Task: estimate the HSE06 (partly with r2SCAN force constants) + T-matrix and Boltzmann transport result for interstitial nickel in 3C-carborundum (neutral defects at 1e20 cm⁻³) (remark: the same calculation in r2SCAN missed its lab check; may not be converged in the phonon mesh).
Answer: lattice thermal conductivity suppression (1 − κL/κL,0) at 300 K 55 % and increase in inverse thermal conductivity at 300 K 2.2 m K/kW

Q: What does ωB97M-V//ωB97X-D3(BJ) give for the gas-phase dissociative electron attachment e⁻ + YCl2(OMe) → YCl2 + OCH3⁻ (remark: not checked against measurements)?
A: The 0 K thermochemical threshold energy is 3.59 eV.

Task: estimate the harmonic transition-state theory on r2SCAN+rVV10//rev-vdW-DF2 result for conversion of surface-bound cyclo[CCCH2CH2CCCH2CH] to cyclo[CCCH2CH2CCCHCH] by O adatoms, with OH* as co-product, on Ru(0001) (remark: the same calculation in rev-vdW-DF2 missed its lab check on barriers).
Answer: log10(kf/s⁻¹) at 200 °C, per site at unit coverages -3.5, log10(kf/s⁻¹) at 300 °C, per site at unit coverages -0.5, log10(kf/s⁻¹) at 400 °C, per site at unit coverages 1.5 and log10 of the reverse reaction rate per site in s⁻¹ at unit coverages and 300 °C 3.0

Q: What does HISS give for a phosphorus-on-hafnium substitution in monoclinic hafnium dioxide (space group P21/c, No. 14) (net magnetization 0 μB (q = +1), 1 μB (q = 0), metastable geometry for q = +1) (remark: one charge is never the lowest (negative U); the host also self-traps holes; such values missed their lab check)?
A: The vertical PL energy, valence band hole captured by the defect at q = 0 is 0.65 eV.